Calculated properties

rhodochrosite (MnCO3) (space group R-3c), +0.5% uniaxial strain along [11-20] by DFT (PBEsol) => mean transverse strain -0.181 %
ZnGeN2 (space group P3m1, #156), +0.8% strain applied along the [11-20] axis by DFT (PBE) => mean transverse strain -0.179 %
SrAl4 (space group I4/mmm), +3% uniaxial strain along [001] by DFT (PBE) => mean transverse strain -0.792 %
hexagonal Ag2O (space group P-3m1, #164), +1% strain applied along the [11-20] axis by DFT (PBE) => mean transverse strain -0.365 %